formula & space group & case & method & remark & result \\
\hline
CuAl & No. 191 & - & r²SCAN & - & DOS within ~0.2 eV of E$_{F}$ 0.268 states/eV per atom \\
TiV$_{2}$RuN$_{2}$ & No. 44 & - & HSE06 & - & DOS within ~0.2 eV of E$_{F}$ 0.376 states/eV per atom \\
Ru$_{4}$Al$_{3}$Si & No. 47 & - & HISS+SOC & doubtful: the k-mesh, or the interpolation on it, may be too coarse & DOS within ~0.2 eV of E$_{F}$ 0.397 states/eV per atom \\
Y$_{2}$Ni$_{2}$Te & No. 187 & -1% biaxial strain parallel to (0001) & r²SCAN & - & DOS within ~0.2 eV of E$_{F}$ 1.066 states/eV per atom; strain energy 1.970 meV per atom; average in-plane normal stress (+ tensile, − compressive) -1.400 GPa \\
TiPt$_{2}$Se$_{4}$Te$_{2}$ & No. 164 & -1% [11-20] uniaxial strain & HSE06+D3(BJ) & - & DOS within ~0.2 eV of E$_{F}$ 0.165 states/eV per atom; spin polarization ratio near the Fermi energy 54.70 %; largest local spin magnetic moment μ$_{spin}$ 0.297 Bohr magnetons; strain energy -0.397 meV per atom; uniaxial stress σ (positive in tension) -1.183 GPa \\
fluorite-type cobalt disilicide & - & -3% [111] uniaxial strain & LAK & - & DOS within ~0.2 eV of E$_{F}$ 0.326 states/eV per atom; mean Fermi speed 7.661 10⁵ m/s; strain energy 9.567 meV per atom; uniaxial stress σ (positive in tension) -8.148 GPa \\
Au$_{2}$Cu$_{2}$Sn & No. 107 & - & r2SCAN-L & - & DOS within ~0.2 eV of E$_{F}$ 0.252 states/eV per atom \\
Sc2AuAg & P4/mmm & - & HSEsol+SOC & - & DOS within ~0.2 eV of E$_{F}$ 0.552 states/eV per atom; mean Fermi speed 5.976 10⁵ m/s \\
Ti$_{2}$Sn & No. 65 & - & AM05 & - & DOS within ~0.2 eV of E$_{F}$ 1.120 states/eV per atom \\
WRh$_{2}$Al & No. 139 & - & HISS & - & DOS within ~0.2 eV of E$_{F}$ 0.722 states/eV per atom; mean Fermi speed 3.320 10⁵ m/s \\
Mo$_{2}$GaC & No. 194 & constrained to the Hf$_{2}$GaC lattice & HSE06 & - & DOS within ~0.2 eV of E$_{F}$ 0.647 states/eV per atom \\
MnRuAl & P4/nmm & on the lattice of MnFeAl & HSE06 & - & DOS within ~0.2 eV of E$_{F}$ 0.769 states/eV per atom \\
AgTaW$_{2}$Mo$_{4}$ & No. 123 & - & r²SCAN & - & DOS within ~0.2 eV of E$_{F}$ 0.654 states/eV per atom \\
MgZrIrCo & F-43m & - & WC & - & DOS within ~0.2 eV of E$_{F}$ 0.355 states/eV per atom; mean Fermi speed 3.325 10⁵ m/s \\
ZnAg & No. 166 & constrained to the AuAg lattice & HISS & - & DOS within ~0.2 eV of E$_{F}$ 0.242 states/eV per atom; mean Fermi speed 14.11 10⁵ m/s \\
CaMgAu2Al & I-4m2 & - & r²SCAN & - & DOS within ~0.2 eV of E$_{F}$ 0.468 states/eV per atom; unscreened plasma energy averaged over polarisation directions 5.974 eV; ħω_p,ab 6.258 eV; Drude plasma energy ħω_p along the c axis 5.362 eV; product of resistivity and electron mean free path, averaged over directions 11.32 10⁻¹⁶ Ω m²; ρλ figure of merit for basal-plane transport 9.959 10⁻¹⁶ Ω m² \\
Ta$_{2}$W$_{3}$Mn & No. 166 & - & WC & - & DOS within ~0.2 eV of E$_{F}$ 1.018 states/eV per atom; spin polarization ratio near the Fermi energy 27.84 %; largest local spin magnetic moment μ$_{spin}$ 1.344 Bohr magnetons \\
ScZn$_{2}$Ga & No. 123 & - & r²SCAN & - & DOS within ~0.2 eV of E$_{F}$ 0.520 states/eV per atom; mean Fermi speed 6.321 10⁵ m/s; unscreened plasma energy averaged over polarisation directions 6.374 eV; ħω_p,ab 6.313 eV; Drude plasma energy ħω_p along the c axis 6.493 eV; product of resistivity and electron mean free path, averaged over directions 9.094 10⁻¹⁶ Ω m² \\
strontium digermanide & No. 166 & - & HSE06 & - & DOS within ~0.2 eV of E$_{F}$ 0.116 states/eV per atom \\
TiMo$_{2}$Se$_{6}$ & No. 156 & - & r²SCAN & - & DOS within ~0.2 eV of E$_{F}$ 0.156 states/eV per atom \\
TaRe3 & P4/nmm & - & PBEsol & - & DOS within ~0.2 eV of E$_{F}$ 0.728 states/eV per atom; polycrystalline shear modulus in the Voigt-Reuss-Hill approximation 143.2 GPa; polycrystalline Young's modulus (Hill) 376.2 GPa; c$_{11}$ 488.7 GPa; c$_{12}$ 260.8 GPa; c$_{13}$ 263.3 GPa \\
SrAg$_{2}$P$_{2}$ & No. 139 & constrained to the SrPd$_{2}$P$_{2}$ lattice & r²SCAN & - & DOS within ~0.2 eV of E$_{F}$ 0.158 states/eV per atom; unscreened plasma energy averaged over polarisation directions 2.837 eV; ħω_p,ab 2.993 eV; Drude plasma energy ħω_p along the c axis 2.499 eV; product of resistivity and electron mean free path, averaged over directions 42.87 10⁻¹⁶ Ω m²; ρλ figure of merit for basal-plane transport 37.68 10⁻¹⁶ Ω m² \\
Hf$_{2}$NbZn & No. 123 & - & MS-B86bl & - & DOS within ~0.2 eV of E$_{F}$ 1.082 states/eV per atom; mean Fermi speed 3.534 10⁵ m/s \\
TaNbCr$_{4}$ & No. 216 & constrained to the HfNbCr$_{4}$ lattice & PBEsol & - & DOS within ~0.2 eV of E$_{F}$ 1.106 states/eV per atom \\